Calculated properties

Calculations on C7 Ge2 Si3 in Cm, monoclinic with PBEsol (remark: doubtful: the cell and its end members may not have kept one structure) yield a mixing enthalpy with respect to Cm Si<sub>5</sub>C<sub>7</sub> and Cm Ge<sub>5</sub>C<sub>7</sub> of 17.12 meV per atom.